| crystal | system | theory | remark | result |
|---|---|---|---|---|
| clean 2×1-reconstructed Si(001) surface | band of the rock of CH3 bonded to Si (mixed with the wag of SiH2 bonded to C and Ge; 2 modes per cell) at the reacting site after the step SiH3CH3(g) → SiH2CH3* + H* (at the two atoms of one dimer (bare Si and bare Ge)), in-plane cell area of 2.4 nm² | rev-vdW-DF2 | the product may have lower forms | ω_harm (intensity-weighted mean) 833 1/cm |
| hydroxylated monoclinic HfO2(-111), with 2.3 terminal OH and 2.3 bridging OH per nm² | band of the bend of OH bonded to Hf (the higher in wavenumber of 2 such; one mode per cell) at the reacting site after the step O-H* + HfI4 → O-HfI3* + HI, 1.3 nm² cell | DFT-PBEsol | such values missed their lab check in r2SCAN+rVV10; the product may have lower forms | harmonic normal-mode frequency 704 1/cm |
| β-Si3N4(0001) covered with NH2 (6.0 nm⁻²) and NH (6.0 nm⁻²) | band of the rock of NH2 bonded to Si (the lower in wavenumber of 2 such; 2 modes per cell) at the reacting site after the step N-H* + MoCl5 → N-MoCl4* + HCl, in-plane cell area of 1.5 nm² | rev-vdW-DF2 | such values missed their lab check in r2SCAN+rVV10; the product may have lower forms; less sure, as it couples to atoms that were held | ω_harm (intensity-weighted mean) 776 1/cm |
| hydroxyl-covered (0001) face of alpha-Al2O3 with 15.3 bridged OH groups/nm² | band of the antisymmetric C-H stretch of CH3 bonded to O (one mode per cell) at the reacting site after the step O-H* + Hf(MeCp)2Me(OMe) → O-Hf(MeCp)2(OMe)* + CH4, in-plane cell area of 1.4 nm² | DFT-PBEsol | such values missed their lab check in r2SCAN+rVV10; the product may have lower forms | harmonic normal-mode frequency 2968 1/cm |